PBEsol (partly with r2SCAN force constants) + T-matrix and Boltzmann transport predicts that Er on Si's site in 4H-SiC in P63mc (4H polytype, quasi-cubic (k) Si site, charge -1, no free-carrier scattering, 1e20 defects/cm³, averaged over directions) (remark: the same calculation in r2SCAN missed its lab check on dopants that give free carriers; the defect's scattering is probably a little low; from a small supercell, whose images affect the defect strongly) has a phononic thermal conductivity k_ph at 200 K of 165 W/m-K, a phononic thermal conductivity k_ph at 400 K of 103 W/m-K and a phononic thermal conductivity k_ph at 600 K of 76.8 W/m-K.